Task: estimate the DD-RSH-CAM result for tetragonal AgH4WNS4 [I-4, tetragonal].
Answer: calculated bandgap energy 3.1 eV

Q: What does GGA-PBEsol give for monoclinic Ca2ZnNSb [P2_1/m, monoclinic] (-0.5% biaxial strain in the (100) plane) (remark: doubtful: the gap is so narrow that the bands may be crossed or inverted)?
A: The calculated bandgap energy is 0.1 eV.

Q: What does GGA-PBEsol give for orthorhombic Cr6FeCoB4 [Amm2, orthorhombic] (-1.6% biaxial strain in the (001) plane)?
A: The calculated bandgap energy is 0.0 eV.

As measured, SrTaNO2 (perovskite, I4/mcm) has an optical gap of 2.2 eV (diffuse reflectance).
Q: What does TASK give for orthorhombic SrTaNO2 [Pmc2_1, orthorhombic]?
A: The calculated bandgap energy is 2.1 eV.

Q: What does GGA-PBEsol give for monoclinic BaAg2GeS3Se [P2_1, monoclinic]?
A: The calculated bandgap energy is 0.4 eV.

Task: estimate the r2SCAN+D3(BJ) result for tetragonal RbLiSe [P4/nmm, tetragonal] (+2.4% uniaxial strain along [100], other dimensions held).
Answer: calculated bandgap energy 3.0 eV

Q: What does PBEsol+SOC give for rhombohedral FeCu2Au [R-3m, rhombohedral] (on the lattice of FePd2Au)?
A: The calculated bandgap energy is 0.0 eV.

Task: estimate the MS-B86bl result for tetragonal Ag5Au2 [I4/mmm, tetragonal].
Answer: calculated bandgap energy 0.0 eV

Task: estimate the HSE06 result for monoclinic ZrHf2GeO8 [Cm, monoclinic].
Answer: calculated bandgap energy 5.4 eV

Task: estimate the HSE06 result for hexagonal Ba2SrCl6 [P-62m, hexagonal] (on the lattice of Ba2SrBr6).
Answer: calculated bandgap energy 5.7 eV

Q: What does HSE06+D3 give for rhombohedral Sc4Se3Te3 [R-3m, rhombohedral] (+1.5% biaxial strain in the (0001) plane, other dimensions held)?
A: The calculated bandgap energy is 1.3 eV.

Q: What does r²SCAN give for monoclinic TiNbAl6 [C2/m, monoclinic]?
A: The calculated bandgap energy is 0.0 eV.